C40 TaSi$_{2}$, single rhenium impurity atom
functional: r2SCAN
solution energy of Re: -0.57 eV
enthalpy of solution of Re at saturation: 0.59 eV
volume change per Re solute atom: -5.1 Å³
Re–vacancy binding energy: 0.41 eV

AlB2-type ZrB2 (P6/mmm), dilute Re solute
functional: r2SCAN
solution energy of Re: 0.91 eV
enthalpy of solution of Re at saturation: 2.29 eV
volume change per Re solute atom: -6.5 Å³

monoclinic FeGe, single rhenium impurity atom
functional: r2SCAN
solution energy of Re: 0.25 eV
enthalpy of solution of Re at saturation: 0.25 eV
volume change per Re solute atom: 4.6 Å³

γ-Nb$_{4}$N$_{3}$ (I4/mmm, tetragonal), single rhenium impurity atom
functional: r2SCAN
solution energy of Re: 1.73 eV
enthalpy of solution of Re at saturation: 1.96 eV
volume change per Re solute atom: -2.7 Å³

Nb$_{5}$N$_{6}$ (P6$_{3}$/mcm, hexagonal), single rhenium impurity atom
functional: r2SCAN
solution energy of Re: 1.01 eV
enthalpy of solution of Re at saturation: 1.01 eV
volume change per Re solute atom: -0.7 Å³

Ti$_{8}$C$_{2}$N$_{3}$ (C2/m, monoclinic), single rhenium impurity atom
functional: r2SCAN
solution energy of Re: 1.58 eV
enthalpy of solution of Re at saturation: 2.19 eV
volume change per Re solute atom: -3.1 Å³